First-principles data

| Formula | Functional | Remark | Insulator density [g/cm³] | Insulator's optical permittivity |
|---|---|---|---|---|
| InAs with an amorphous TiO1.71N0.19 overlayer | DFT (r2SCAN) | a learned potential made the glass; this method failed its lab check | 3.338 | 4.990 |
| InGaP2 with an amorphous TiO1.71N0.19 overlayer | DFT (r2SCAN) | a learned potential made the glass; this method failed its lab check | 3.338 | 4.990 |
| Ge with an amorphous Sc0.8Ta0.2O1.7 overlayer | DFT (r2SCAN) | a learned potential made the glass; this method failed its lab check | 4.777 | 4.193 |
| Si3Ge with an amorphous Ti0.9Si0.1O2 overlayer | DFT (r2SCAN) | a learned potential made the glass; this method failed its lab check | 2.977 | 4.015 |
| MoS2 monolayer with an amorphous Al0.7Hf0.3O1.2N0.3 overlayer | DFT (r2SCAN) | a learned potential made the glass; this method failed its lab check | 5.362 | 3.571 |
| 4H-SiC with an amorphous Al0.7Ta0.3O1.54N0.17 overlayer | DFT (r2SCAN) | a learned potential made the glass | 4.768 | 3.264 |
| MoS2 monolayer with an amorphous Al0.8Ca0.2O1.02N0.25 overlayer | DFT (r2SCAN) | a learned potential made the glass; this method failed its lab check | 2.916 | 3.057 |
| GaN with an amorphous Sc0.7Mg0.3O1.35 overlayer | DFT (r2SCAN) | a learned potential made the glass | 3.499 | 3.841 |